Q: What does r²SCAN-D4//ωB97X-D3(BJ) give for the gas-phase electron-impact dissociative ionization PtBr2(CO) + e⁻ → CO⁺ + PtBr2 + 2e⁻ (remark: not checked against measurements)?
A: The thermochemical threshold energy at 0 K is 15.64 eV.

Task: estimate the r²SCAN-D4//ωB97X-D3(BJ) result for the ionizing electron–Ir(OAc) collision yielding neutral Ir, a rearranged OAc cation and 2 free electrons in the gas phase (remark: not checked against measurements; a ground state's spin is unsure).
Answer: thermochemical threshold energy at 0 K 11.00 eV

Q: What does ωB97M-V//ωB97X-D3(BJ) give for the gas-phase electron-impact dissociative ionization B(SH)2 + e⁻ → SH⁺ + B(SH) + 2e⁻ (remark: not checked against measurements)?
A: The thermochemical threshold energy at 0 K is 13.73 eV.

Q: What does B2GP-PLYP-D3(BJ)//ωB97X-D3(BJ) give for dissociative ionization of gaseous SiF4(NH3) into SiF3(NH3) + F⁺ + 2 e⁻ by electron impact (remark: not checked against measurements)?
A: The thermochemical threshold energy at 0 K is 24.18 eV.

Q: What does ωB97M-V//ωB97X-D3(BJ) give for the gas-phase ion-pair formation e⁻ + AlCl2(NCO) → AlCl2⁺ + NCO⁻ + e⁻ (remark: not checked against measurements)?
A: The thermochemical threshold energy at 0 K is 9.46 eV.

Task: estimate the ωB97M-V//ωB97X-D3(BJ) result for dissociative ionization of gaseous TaH2Cl3 into TaHCl3 + H⁺ + 2 e⁻ by electron impact (remark: not checked against measurements).
Answer: thermochemical threshold energy at 0 K 15.94 eV

Task: estimate the r²SCAN-D4//ωB97X-D3(BJ) result for the gas-phase dissociative ionization e⁻ + PH → P + H⁺ + 2 e⁻ (remark: not checked against measurements).
Answer: thermochemical threshold energy at 0 K 16.71 eV

Q: What does ωB97M-V//ωB97X-D3(BJ) give for fragmentation of a free RhH molecule into the Rh⁻ anion and atomic hydrogen upon electron capture (remark: not checked against measurements; an atom's spin-orbit lowering may be too small)?
A: The thermochemical threshold energy at 0 K is 1.98 eV.